Y6TaO12 in R-3 was studied in MACE-MPA-0 (machine-learned potential), where its elastic constant C44 equals 62.50 GPa, its Poisson's ratio (Hill average) equals 0.303, its longitudinal speed of sound in a polycrystal equals 6.367 km/s, its transverse speed of sound in a polycrystal equals 3.384 km/s and its elastic Debye temperature equals 467.2 K.
hexagonal CoCN2 in P6_3/mmc, no. 194 was studied in r2SCAN meta-GGA, where its elastic constant C33 equals 591.6 GPa, its elastic constant C44 equals 50.75 GPa, its Poisson's ratio (Hill average) equals 0.315, its longitudinal speed of sound in a polycrystal equals 7.714 km/s, its transverse speed of sound in a polycrystal equals 4.010 km/s and its elastic Debye temperature equals 646.0 K.